compound & space group & system & theory & cell volume per atom [Å³ per atom] \\
\hline
Sn$_{5}$S$_{4}$Se & Immm & -1% biaxial strain in the (001) plane & DFT (PBE) & 25 \\